Simulation summary

[PET-OMat-S (machine-learned potential)] Co3Fe6Ni (space group Amm2) (remark: doubtful: the cell and its end members may not have kept one structure): energy of mixing from Fe3Co2 and Fe3Ni2 in the Fmmm structure = 23.45 meV/atom